Task: estimate the PBEsol ΔSCF on HSE06 geometries result for an In atom (bonded to 4 O at 2.03 to 2.17 Å; 4.4 Å into the amorphous In3GaZn2O8 from the interface) in a stack of amorphous Al₂O₃/amorphous In₃GaZn₂O₈ heterostructure (remark: atoms' shifts narrowly missed their lab check; one small model of the interface).
Answer: In 3d XPS peak shift towards higher binding energy from the average position inside the amorphous In₃GaZn₂O₈ 0.54 eV, initial-state In 3d core-level shift with respect to the average line position inside the a-In₃GaZn₂O₈ 0.54 eV and In 3d binding-energy shift due to final-state effects (reference: average line inside the amorphous In₃GaZn₂O₈ film) 0.00 eV

Task: estimate the LAK ΔSCF on r2SCAN geometries result for an In atom (with a share of the trapped electrons; neighbours O at 2.15, 2.16, 2.16, 2.27 and 2.52 Å; nearest metal In at 3.09 Å; 1.73 Å from the defect) at an O vacancy (charge 0; the missing O was bonded to 3 In and 1 Zn; nearest metals In at 1.7 Å, In at 2.1 Å, Zn at 2.4 Å, In at 2.7 Å and Zn at 3.1 Å) in amorphous phase of In-Ga-Zn-O with 4:2:3 cation stoichiometry (remark: not checked against measurements; a learned potential made the glass; it may ionize in a larger cell).
Answer: core-electron binding energy shift ΔCEBE of In 3d from the In mean in the defect-free film -0.69 eV

Q: What does HSE06 ΔSCF on r2SCAN geometries give for an In atom (neighbours O at 2.08, 2.14, 2.18, 2.22, 2.31 and 2.37 Å; nearest metal In at 3.32 Å) in amorphous In2O3 (defect-free, quenched sample 1) (remark: not checked against measurements; a learned potential made the glass)?
A: The core-electron binding energy shift ΔCEBE of In 3d from the In mean in the defect-free film is -0.02 eV.

Task: estimate the LAK ΔSCF on r2SCAN geometries result for an In atom (with a share of the trapped electrons; neighbours O at 2.08, 2.10 and 2.11 Å; nearest metal In at 2.95 Å; 6.15 Å from the defect) at an O vacancy holding one H (charge -1; as H on metal; the missing O was bonded to 3 In; nearest metals In at 1.9 Å, In at 2.0 Å, In at 2.2 Å, Zn at 3.0 Å and In at 3.1 Å) in non-crystalline InGaZnO₄ (remark: not checked against measurements; a learned potential made the glass; it may ionize in a larger cell; metals trap two of the electrons, and in HSE06 such forms are almost never as stable as charge +1; without the cell's charged background, about 0.2 eV higher per unit of positive charge).
Answer: core-electron binding energy shift ΔCEBE of In 3d from the In mean in the defect-free film -0.51 eV

Task: estimate the r2SCAN ΔSCF result for an In atom (neighbours O at 2.06, 2.07, 2.12, 2.14 and 2.34 Å; nearest metal Ga at 3.19 Å; 2.56 Å from the defect) at interstitial H (charge +1; as a hydroxyl; nearest metals Ga at 2.4 Å, In at 2.6 Å, In at 2.6 Å, In at 2.9 Å and In at 3.2 Å) in amorphous In-Ga oxide (In:Ga = 1:1) (remark: not checked against measurements; a learned potential made the glass; without the cell's charged background, about 0.2 eV higher per unit of positive charge).
Answer: core-electron binding energy shift ΔCEBE of In 3d from the In mean in the defect-free film 0.73 eV

Task: estimate the r2SCAN ΔSCF result for an In atom (with a share of the trapped electrons; neighbours O at 2.07, 2.13, 2.18 and 2.28 Å; nearest metal Ga at 2.70 Å; 1.83 Å from the defect) at an O vacancy (charge 0; the missing O was bonded to 2 In, 1 Ga and 1 Zn; nearest metals Ga at 1.6 Å, In at 1.8 Å, Zn at 2.3 Å, In at 2.7 Å and In at 3.5 Å) in amorphous phase of In-Ga-Zn-O with 5:1:6 cation stoichiometry (remark: not checked against measurements; a learned potential made the glass).
Answer: core-electron binding energy shift ΔCEBE of In 3d from the In mean in the defect-free film -0.32 eV

Q: What does r2SCAN ΔSCF give for an In atom (with a share of the trapped electrons; neighbours O at 2.18, 2.21, 2.27 and 2.55 Å; nearest metal In at 2.73 Å; 3.71 Å from the defect) at an O vacancy holding one H (charge -1; as H on metal; the missing O was bonded to 3 In and 1 Zn; nearest metals Zn at 1.6 Å, In at 2.1 Å, In at 2.2 Å, In at 3.6 Å and In at 3.7 Å) in amorphous phase of In-Ga-Zn-O with 4:1:1 cation stoichiometry (remark: not checked against measurements; a learned potential made the glass; it may ionize in a larger cell; metals trap two of the electrons, and in HSE06 such forms are almost never as stable as charge +1; includes a lasting rearrangement of the glass; without the cell's charged background, about 0.2 eV higher per unit of positive charge)?
A: The core-electron binding energy shift ΔCEBE of In 3d from the In mean in the defect-free film is -0.15 eV.

Q: What does HSE06 ΔSCF on r2SCAN geometries give for an In atom (with a share of the trapped electrons; neighbours O at 2.10, 2.19, 2.29 and 2.38 Å; nearest metal Ga at 3.05 Å; 4.1 Å from the defect) at interstitial H (charge -1; as a hydroxyl; nearest metals Zn at 2.3 Å, Ga at 2.4 Å, In at 2.6 Å, In at 2.6 Å and In at 2.9 Å) in amorphous phase of In-Ga-Zn-O with 10:1:1 cation stoichiometry (remark: not checked against measurements; a learned potential made the glass; it may ionize in a larger cell; metals trap two of the electrons, and in HSE06 such forms are almost never as stable as charge +1; includes a lasting rearrangement of the glass; without the cell's charged background, about 0.2 eV higher per unit of positive charge)?
A: The core-electron binding energy shift ΔCEBE of In 3d from the In mean in the defect-free film is -0.51 eV.

Q: What does LAK ΔSCF on r2SCAN geometries give for a random atom in amorphous In-Ga oxide (In:Ga = 3:1) (defect-free) (remark: not checked against measurements; a learned potential made the glass)?
A: The In 3d core-level shift (CLS) averaged over 8 sites and referenced to the mean In binding energy in the defect-free film is 0.01 eV, the Eb(In 3d, lowest of 8 sites) − Eb(In 3d, defect-free film mean) is -0.33 eV, the In 3d binding energy minus its mean over In atoms in the defect-free film, highest of 8 sites is 0.36 eV, the intersite spread in the chemical shift of the In 3d photoelectron binding energy (1σ, 8 sites) is 0.24 eV, the In 3d BE shift vs. the defect-free film's In mean (average of the 5 sites with 5 O as bonded neighbors) is 0.07 eV and the In 3d BE shift vs. the defect-free film's In mean (average of the 3 sites with 6 O as bonded neighbors) is -0.09 eV.

Task: estimate the r2SCAN ΔSCF result for an In atom (neighbours O at 2.08, 2.17, 2.23 and 2.24 Å; H at 1.87 Å; nearest metal Zn at 3.32 Å; 1.87 Å from the defect) at an O vacancy holding one H (charge +1; as H on metal; the missing O was bonded to 2 In and 1 Ga; nearest metals In at 2.1 Å, In at 2.4 Å, Zn at 2.6 Å, Ga at 2.7 Å and Zn at 3.1 Å) in amorphous phase of In-Ga-Zn-O with 2:1:1 cation stoichiometry (remark: not checked against measurements; a learned potential made the glass; without the cell's charged background, about 0.2 eV higher per unit of positive charge).
Answer: core-electron binding energy shift ΔCEBE of In 3d from the In mean in the defect-free film 0.35 eV

Q: What does LAK ΔSCF on r2SCAN geometries give for an In atom (with a share of the trapped electrons; neighbours O at 2.11, 2.15, 2.16, 2.28 and 2.41 Å; nearest metal In at 2.98 Å; 2.26 Å from the defect) at an O vacancy holding one H (charge -1; as H on metal; the missing O was bonded to 4 In; nearest metals In at 1.9 Å, In at 2.0 Å, In at 2.3 Å, In at 2.3 Å and Ga at 3.5 Å) in amorphous phase of In-Ga-Zn-O with 3:1:2 cation stoichiometry (remark: not checked against measurements; a learned potential made the glass; metals trap two of the electrons, and in HSE06 such forms are almost never as stable as charge +1; without the cell's charged background, about 0.2 eV higher per unit of positive charge)?
A: The core-electron binding energy shift ΔCEBE of In 3d from the In mean in the defect-free film is -0.22 eV.

Q: What does PBEsol ΔSCF on r2SCAN geometries give for a vacancy of P in zinc-blende InP (F-43m) (charge +1, atom: In with 3 P at 2.51 Å, 2.9 Å from the defect) (remark: such values missed their lab check, which had only other elements; one k-point can split like atoms by about 0.3 eV)?
A: The In 3d core-electron binding energy shift (ΔCEBE) relative to the pristine lattice is 0.62 eV.

Task: estimate the HSE06 ΔSCF on r2SCAN geometries result for an In atom (neighbours O at 2.05, 2.11, 2.19, 2.21, 2.27 and 2.39 Å; nearest metal Ga at 2.99 Å) in amorphous phase of In-Ga-Zn-O with 1:3:2 cation stoichiometry (defect-free, quenched sample 2) (remark: not checked against measurements; a learned potential made the glass).
Answer: core-electron binding energy shift ΔCEBE of In 3d from the In mean in the defect-free film -0.33 eV

Task: estimate the r2SCAN ΔSCF result for an In atom (neighbours O at 2.14, 2.14, 2.18, 2.34, 2.59 and 2.60 Å; H at 1.90 Å; nearest metal In at 3.09 Å; 1.9 Å from the defect) at an O vacancy holding one H (charge +1; as H on metal; the missing O was bonded to 4 In; nearest metals In at 2.1 Å, In at 2.2 Å, In at 2.3 Å, Ga at 3.3 Å and In at 3.6 Å) in indium gallium oxide (amorphous, 1 In per 2 Ga) (remark: not checked against measurements; a learned potential made the glass; without the cell's charged background, about 0.2 eV higher per unit of positive charge).
Answer: core-electron binding energy shift ΔCEBE of In 3d from the In mean in the defect-free film 0.64 eV

Q: What does r2SCAN ΔSCF on HSE06 geometries give for an In atom (bonded to 4 O at 2.06 to 2.12 Å; 2.5 Å from the defect's centre; 0.4 Å into the amorphous Al2O3 from the interface) at an O vacancy (charge +2; 2.0 Å into the amorphous Al2O3 from the interface) in a stack of amorphous Al₂O₃/amorphous InGaZnO₄ heterostructure (remark: atoms' shifts narrowly missed their lab check; one small model of the interface; includes a wider rearrangement of the stack; the band offset between the layers probably has the wrong sign; not converged with the cell's size)?
A: The core-level shift (CLS) of In 3d from its mean binding energy inside the pristine (defect-free) amorphous InGaZnO₄ is 0.69 eV.